Computed values

| crystal | symmetry | system | theory | remark | result |
|---|---|---|---|---|---|
| SiGe5P6 | Cm | - | r²SCAN+D3(BJ) | - | mean atomic volume 21.5 Å3/atom |
| Ba2HFBr2 | P-4m2 | - | LDA | - | calculated minimum vertical band gap 3.574 eV |
| Al2B3N5 | Imm2 | +2% biaxial strain in the (001) plane | PET-OMAD-S+D3(BJ) (machine-learned potential) | - | mean atomic volume 7.6 Å3/atom |
| ordered K1.5Na0.5N2Cl | Cm | - | r2SCAN | - | DOS within ~0.4 eV of EF 0.468 states/eV per atom; maximum zone-centre vibrational frequency of the computational cell 1929 cm-1; formation energy referenced to the C2/m phases of K2N2Cl and Na2N2Cl 13.80 meV per atom |
| ordered SrZn0.5Cd0.5OS | Cm | - | SevenNet-0 (machine-learned potential) | - | mean atomic volume 21.5 Å3/atom |
| Al4GeAs2Se | I-42m | - | MACE-MPA-0+D3(BJ) (machine-learned potential) | - | heat of formation -0.34 eV per atom |
| SnHgYb | P63mc | - | r2SCAN | doubtful: two programs disagree under PBEsol | DOS within ~0.2 eV of EF 0.569 states/eV per atom |
| Zr3HfCN3 | Pm-3m | - | LDA | - | DOS within ~0.2 eV of EF 0.278 states/eV per atom; G_Hill 177.9 GPa; modulus of elasticity (Hill average) 440.7 GPa; elastic stiffness constant C11 616.3 GPa; elastic stiffness constant C12 113.3 GPa; elastic stiffness constant C44 140.7 GPa |
| SnCu2Au2 | I4mm | - | r2SCAN | - | DOS within ~0.2 eV of EF 0.231 states/eV per atom |
| B2 RuV | Pm-3m | - | TM | - | heat of formation -0.24 eV per atom |
| Ge2Sn4Se5Te | P3m1 | -1.5% biaxial strain in the (11-20) plane | optB88-vdW | - | mean atomic volume 26.9 Å3/atom |
| AgGaCl3Br | P1 | -2% uniaxial strain along [100] | r2SCAN | - | strain energy 0.131 meV per atom; uniaxial stress (+ tensile, − compressive) -0.078 GPa |
| B3PAsSb | Cm | +1.6% uniaxial strain along [100] | DD-RSH-CAM | - | calculated minimum vertical band gap 1.532 eV |
| LiCsS | P-6m2 | on the lattice of CsLiSe | HSE12 | - | calculated band gap 3.52 eV |
| Zn3Zr2Nb | P4/mmm | - | HISS | - | lowest optical-branch frequency at the BZ center (negative for an imaginary mode) 110.2 cm-1 |
| SnPb3O6 | R-3 | at 3 GPa | PBEsol | - | calculated band gap 0.96 eV |
| PbTl2Se2O8 | R-3m | - | r2SCAN | without LO-TO splitting | highest optical phonon frequency at Γ 871 cm-1 |
| CuSiAsSe | R3m | on the lattice of CuSiAsS | SevenNet-0 (machine-learned potential) | - | lowest optical-branch frequency at the BZ center (negative for an imaginary mode) 49.49 cm-1 |
| ZnNiSi | Pmmm | on the lattice of NiZnGa | r2SCAN | - | net magnetization 0.00 μB/atom |
| Hf4CN2 | I4/mmm | - | r2SCAN | - | resistivity ρ at 300 K 38.1 uOhm cm |
| NiPtCa2Ge2 | P-4m2 | - | HSE06 | - | lowest optical-branch frequency at the BZ center (negative for an imaginary mode) 37.78 cm-1 |
| Pd2InCu3 | P4/mmm | - | HISS | - | calculated band gap 0.00 eV |
| 211 MAX phase AlV2C | - | +4.5% uniaxial strain along [1-100], other dimensions held | HSE06 | - | DOS within ~0.2 eV of EF 0.461 states/eV per atom; strain energy 24.20 meV per atom; uniaxial stress (+ tensile, − compressive) 14.09 GPa |
| Al5Hf | Cmmm | +1% uniaxial strain along [001] | PBEsol | without LO-TO splitting | highest optical phonon frequency at Γ 318 cm-1 |